{"compound": "MnPt4Fe5", "space_group": "P4/m", "method": "DFT-PBEsol", "spin polarization near the Fermi level [%]": -34.81}
{"compound": "potassium praseodymium sulfide (KPrS2)", "space_group": "R-3m", "method": "DFT-PBEsol", "spin polarization near the Fermi level [%]": 100, "maximum local spin moment [μB]": 1.904}
{"compound": "GdCoPb5 intermetallic", "space_group": "P4/mmm", "system": "ε_biax = +2% in the (001) plane, all other strains zero", "method": "DFT-r2SCAN", "remark": "doubtful", "spin polarization near the Fermi level [%]": -29.70}
{"compound": "yttrium cobalt aluminum boride (Y2Co6Al3B)", "space_group": "P-6m2", "method": "DFT-HSE06", "remark": "doubtful", "spin polarization near the Fermi level [%]": 45.98, "maximum local spin moment [μB]": 1.790}
{"compound": "Ti3VS3Se5", "space_group": "P3m1", "method": "rev-vdW-DF2", "spin polarization near the Fermi level [%]": -9.87, "maximum local spin moment [μB]": 0.660}
{"compound": "Fe3Au8 intermetallic", "space_group": "C2/m", "system": "magnetic ordering: ferromagnetic", "method": "r2SCAN+rVV10", "spin polarization near the Fermi level [%]": -50.40, "maximum local spin moment [μB]": 3.411}
{"compound": "vanadium oxide (V4O9)", "space_group": "Pnma", "system": "uniaxial [010] strain of +1%", "method": "DFT-r2SCAN", "spin polarization near the Fermi level [%]": 93.58, "maximum local spin moment [μB]": 0.993, "strain energy Es [meV atom⁻¹]": 0.990, "uniaxial stress (tension positive) [GPa]": 2.823}
{"compound": "cubic SrVO3", "space_group": "Pm-3m", "method": "DFT-PBEsol", "remark": "doubtful: the k-mesh, or the interpolation on it, may be too coarse", "spin polarization near the Fermi level [%]": 13.76, "maximum local spin moment [μB]": 0.294}
{"compound": "SrCaCoMoO6", "space_group": "P4/n", "method": "DFT-PBEsol", "remark": "doubtful: two programs disagree under PBEsol", "spin polarization near the Fermi level [%]": -67.04}
{"compound": "FePb4 intermetallic", "space_group": "P4/mcc", "method": "WC", "spin polarization near the Fermi level [%]": -28.96, "maximum local spin moment [μB]": 2.461}
{"compound": "FeCo3Al2", "space_group": "P4/mmm", "method": "WC", "remark": "doubtful", "spin polarization near the Fermi level [%]": 29.87}
{"compound": "CeSeF", "space_group": "P6_3/mmc", "system": "lattice parameters set to CeSF values", "method": "DFT-PBEsol", "spin polarization near the Fermi level [%]": 92.69, "maximum local spin moment [μB]": 0.829}
{"compound": "Ba2IrNiO6", "space_group": "Fm-3m", "method": "DFT-PBEsol", "spin polarization near the Fermi level [%]": 51.56, "single-crystal elastic constant C44 [GPa]": 84.32}
{"compound": "Fe4CoAl2 intermetallic", "space_group": "R-3m", "method": "DFT-PBEsol", "spin polarization near the Fermi level [%]": 12.44, "maximum local spin moment [μB]": 2.051, "magnetocrystalline anisotropy energy (positive for an easy axis) [meV atom⁻¹]": 0.089, "magnetocrystalline anisotropy energy per unit volume (positive values favor an easy axis) [MJ/m³]": 1.272, "orbital moment of the most magnetic element [μB]": 0.042}
{"compound": "sodium rhenium fluoride (NaReF6)", "space_group": "R-3m", "method": "DFT-PBEsol", "spin polarization near the Fermi level [%]": 100, "maximum local spin moment [μB]": 1.532}
{"compound": "Pt7Ni4", "space_group": "P-1", "method": "DFT (LDA)", "spin polarization near the Fermi level [%]": -33.77, "maximum local spin moment [μB]": 0.740}